Simulation summary

| compound | space group | theory | remark | result |
|---|---|---|---|---|
| Ba3Si2Te2 | No. 13 | r2SCAN+rVV10 | - | formation energy -1.29 eV per atom |
| (100) In2Pt2Sc surface | No. 59 | r2SCAN | - | surface energy 1.11 J/m² |
| TiLiSiO4 | No. 62 | HSE06 | the magnetic order is undecided | largest atomic moment 0.72 μB; magnetisation 0.00 T; lead of parallel spins over the best other order 0.0 meV per magnetic atom |
| Fe3Co4Al | Im-3m | r2SCAN | - | density 7.81 g/cm³; energy above competing phases 14 meV/atom; cohesive energy 4.86 eV/atom; states at Fermi level 0.20 per eV per atom |
| KVO4H2 | No. 4 | r2SCAN | - | magnetic moment 0.00 μB per atom |
| (11-23) AlCaNaTeO6 surface | No. 146 | r2SCAN | - | surface energy 1.42 J/m² |
| Tl2Cd23Be5S30 | P1 | r2SCANh | - | formation energy -0.83 eV per atom |
| Mg3Cd(O2)F6 | R-3 | r2SCAN+rVV10 | - | magnetic moment 0.00 μB per atom |